Calculated properties

amorphous In-Ga-Zn-O (In:Ga:Zn = 1:1:4), O atom (bonded to 1 In and 3 Zn; 3.06 Å from the defect) at an O vacancy with one H 4.2 Å away (charge -1; as H on metal; the missing O was bonded to 4 Zn; the metals nearest to the vacant site are Zn at 1.5 Å, Zn at 1.7 Å, In at 2.1 Å, Zn at 2.7 Å and Zn at 3.3 Å) by r2SCAN (remark: such values missed their lab check; a learned potential made the glass; it may ionize in a larger cell; metals trap two of the electrons, and in HSE06 such forms are almost never as stable as charge +1) → quadrupole coupling C_Q of ¹⁷O 2.88 MHz, field-gradient asymmetry η 0.45
hydroxylated anatase TiO2(001), with 4.7 terminal OH per nm², reaction O-H* + TiCp2Me2 → O-Ti(C5H5)2Me* + CH4 (first ligand exchange), 1.28 nm² cell by rev-vdW-DF2//r2SCAN+rVV10 (remark: not checked against measurements) → adsorption energy before reaction (negative if bound) -0.63 eV, reaction energy (from the separated reactants to the separated products) -2.24 eV, reaction energy (from the separated reactants to the adsorbed products, before desorption) -2.42 eV, desorption energy of the gaseous product 0.18 eV
monoclinic HfO2 (space group P21/c), C on O's site next to Sn on Hf's site, on the O site with 3 Hf neighbours at a mean 2.08 Å, net spin 1 μB at charge +1 and 2 μB at charge 0 by HISS (remark: one charge is never the lowest (negative U); the spin is unsure; one vibration describes it poorly; such values missed their lab check) → Huang Rhys factor (charge +1, from the geometry of charge 0) 29, effective phonon energy (charge +1, along the +1/0 configuration coordinate) 87 meV, effective phonon energy (charge 0, along the +1/0 configuration coordinate) 38 meV
initially clean cubic TaN(100) with 2.6 nm⁻² of N replaced, each by 2 O, removal of one surface atom as TaO2(g), periodic surface cell, 0.77 nm² in area by RPBE//r2SCAN+rVV10 (remark: not checked against measurements; a rebuilt layer, which a real surface needn't reach; an upper bound; r2SCAN+rVV10's magnetism here may be an artefact; the starting surface has a lower form) → removal energy (at the easiest site found, with any ligands taken from the surface) 6.89 eV
hexagonal gallium nitride (space group P6_3mc), substitutional Ni on the Ga site at a perfect basal ⟨a⟩ screw dislocation, Burgers vector 1/3⟨11-20⟩, line along ⟨11-20⟩, core structure: shuffle set, in the middle of a six-membered ring, one defect per 12.7 Å of line by HSE06 on r2SCAN geometries (remark: not checked against measurements) → most stable charge state (at the core, Fermi level at mid-gap) -1 e, most stable charge state (in the bulk, Fermi level at mid-gap) 0.00 e, transition level above the bulk valence band (+2/0, at the core) 0.83 eV, transition level above the bulk valence band (0/-1, at the core) 1.08 eV, transition level above the bulk valence band (0/-1, in the bulk) 1.67 eV
non-crystalline Al2O3 layer over a non-crystalline InGaZnO4 underlayer, O atom (bonded to 1 N at 1.48 Å and 2 Al at 1.83 to 1.96 Å; bonded to the added N; 1.3 Å into the amorphous Al2O3 from the interface) at an O vacancy with added N (charge +4; spin moment 1 μB; 0.4 Å into the amorphous Al2O3 from the interface) in a stack by HSE06 (remark: one small model of the interface; includes a wider rearrangement of the stack; an unsure alignment; atoms move off their sites; the passivant doesn't stay bonded at the defect) → intrinsic-atomic-orbital (IAO) charge of O (ground state) -0.54 e
a Si dangling bond (backed by three Si) near the interface of HfO2 on Si(001), 0.6 Å into the Si from interface 1, the upper (001) face of Si against HfO2, total charge 0, reaction: Si• + NH3 → Si-NH2 + H by RPBE (remark: one path at one site in one model; the bonds that change differ from those named; the released atom ends up bonded, not free; the products have a lower arrangement; not checked against measurements) → energy of the final state relative to the neutral dangling bond alone and NH3 in the gas 1.54 eV
amorphous In-Ga-Zn-O (In:Ga:Zn = 2:1:3), Ga atom (bonded to 4 O; 3.48 Å from the defect) at interstitial H (charge -1; as H on metal; nearest metals Zn at 1.7 Å, Zn at 1.8 Å, Zn at 1.9 Å, Ga at 3.5 Å and In at 3.5 Å) by r2SCAN (remark: such values missed their lab check; a learned potential made the glass; usually not the lowest form at this charge; includes a lasting rearrangement of the glass) → quadrupole coupling C_Q of ⁷¹Ga 15.6 MHz, field-gradient asymmetry η 0.71